compound & case & method & remark & electron barrier change due to interface doping, Φ$_{Bn}$(doped) − Φ$_{Bn}$(clean) [eV] \\
\hline
interstitial chlorine impurity at the interface between Ti(0001) and 4H-SiC(0001) & impurity sheet density 3.05×10¹⁴ cm⁻² & r²SCAN & a lone dopant may differ; an idealized interface; this method failed its lab check on Si and Ge & 0.02 \\
interfacial indium impurity on silicon lattice sites, ZrSi$_{2}$(010) on Si(001) & impurity sheet density 1.69×10¹⁴ cm⁻² & HSE06 & an idealized interface; the same calculation in r2SCAN failed its lab check & 0.05 \\